FeLa2LiO6 in R-3, rhombohedral, Fe-site Ir, 1 in 4 by hybrid DFT (HSE06) (remark: not the ground state; doubtful) => calculated widest gap near the Fermi level 1.372 eV